When a neutral V(Ti) center in AuNi4Ti (F-43m, #216) (24-atom supercell, elemental reference states) is calculated with DFT-HSE06 (remark: doubtful: it includes the strain energy of another functional's geometry), the formation energy is 4.61 eV.
We ran DFT-r2SCAN on a neutral V(Mg) center (next to 1 Ir, 3 Mg and 12 Zn) in Zn8IrMg3 (Cm, #8) (36-atom supercell, elemental reference states) and found that its formation energy is 1.12 eV.
We ran DFT-r2SCAN on a neutral V(Mo) center in Chevrel-phase BiMo6Se8 (30-atom supercell, elemental reference states) and found that its formation energy is 2.05 eV.
We ran PBEsol+D3 on a neutral V(Te) center (next to 3 Au, 2 Ba and 1 La) in AuLaBaTe3 (P21/m, #11) (24-atom supercell, elemental reference states) (remark: doubtful: it includes the strain energy of another functional's geometry) and found that its formation energy is 2.01 eV.
We ran DFT (LDA) on a neutral V(O) center in InIr2O6 (P-31m, #162) (27-atom supercell, elemental reference states) (remark: doubtful: it includes the strain energy of another functional's geometry) and found that its formation energy is 3.42 eV.
When a neutral V(Ba) center (4-fold site) in AgBa2 (P31m, #157) (Ba-rich environment, 27 atoms per supercell) is calculated with BEEF-vdW (remark: doubtful: it includes the strain energy of another functional's geometry), the formation energy is 0.26 eV.
We ran DFT-PBEsol on a neutral N(i) center in Ti4MgN5 (Immm, #71) (50-atom supercell, elemental reference states) and found that its formation energy is 3.98 eV.
When a neutral V(Se) center in Bi2PtSe (R-3m, #166) (28-atom supercell, elemental reference states) is calculated with DFT-r2SCAN, the formation energy is 0.84 eV.
We ran PBEsol+D3(BJ) on a neutral Ca-on-Sr antisite in Sr2CaSbBr3 (P4/mmm) (28-atom cell, from the pure elements) (remark: doubtful: it includes the strain energy of another functional's geometry) and found that its formation energy is 0.31 eV.
When a neutral Ga(In) center in Ga3InP2As2 (P-4m2, #115) (32-atom supercell, elemental reference states) is calculated with MS0 (remark: doubtful: it includes the strain energy of another functional's geometry), the formation energy is -0.36 eV.
When a neutral O vacancy (next to 1 V and 1 W) in VNbW2O10 (P4mm) (28-atom cell, from the pure elements) is calculated with DFT-PBEsol (remark: doubtful), the formation energy is 3.74 eV.
When a neutral V(C) center in SnAuZr4C2 (P-6m2, #187) (32-atom supercell, elemental reference states) is calculated with DFT-r2SCAN, the formation energy is 2.89 eV.
When a neutral Cu(i) center in Pt2VSe4Te2 (C2/m, #12) (27-atom supercell, elemental reference states) is calculated with rVV10, the formation energy is 0.44 eV.
We ran DFT-HSE06 on a neutral V(Sc) center (site 3 of 3) in GaSc5N6 (C2/m, #12) (36-atom supercell, elemental reference states) (remark: doubtful: it includes the strain energy of another functional's geometry) and found that its formation energy is 11.12 eV.
We ran PET-MAD-S 1.6 (machine-learned potential) on a neutral Mo(Pt) center in PtRhMo2 (P4/mmm, #123) (32-atom supercell, elemental reference states) and found that its formation energy is 1.46 eV.
We ran DFT-PBEsol on a neutral Ni vacancy (site 3 of 3) in Ni3Cu (I4/mmm) (32-atom cell, Ni-rich) and found that its formation energy is 1.62 eV.
When a neutral Ga(i) center in Bi3GaAg3S8 (R-3m, #166) (30-atom supercell, elemental reference states) is calculated with r2SCAN+D3(BJ)-ATM (remark: doubtful: it includes the strain energy of another functional's geometry), the formation energy is -1.06 eV.
When a neutral V(P) center (site 1 of 2) in ordered AlP0.6As0.4 (C2, #5) (30-atom supercell, elemental reference states) is calculated with DFT-HSE06, the formation energy is 4.76 eV.
We ran PBEsol+D3(BJ) on a neutral V(Ga) center (next to 3 N and 1 P) in Ga6N2P3As (P3m1, #156) (48-atom supercell, elemental reference states) (remark: doubtful: it includes the strain energy of another functional's geometry) and found that its formation energy is 4.34 eV.
When a neutral Te-on-Ag antisite in AgAlSiTe4 (I-4) (35-atom cell, from the pure elements) is calculated with PET-OMat-S (machine-learned potential), the formation energy is 1.75 eV.
We ran BEEF-vdW on a neutral V(Ti) center in WTiP2 (P-3m1, #164) (36-atom supercell, elemental reference states) and found that its formation energy is 3.25 eV.
We ran DFT-r2SCAN on a neutral V(Al) center in Al2CuPt2 (P4/mbm, #127) (30-atom supercell, elemental reference states) and found that its formation energy is 2.34 eV.
We ran DFT-PBEsol on a neutral V(Ga) center (10-fold site) in Al2Ga4Ag2Mg3 (P-3m1, #164) (44-atom supercell, elemental reference states) (remark: doubtful) and found that its formation energy is 0.30 eV.
When a neutral N vacancy (site 4 of 4) in Ta6NbN7 (Amm2) (28-atom cell, from the pure elements) is calculated with PET-MAD-S 1.6 (machine-learned potential), the formation energy is 3.40 eV.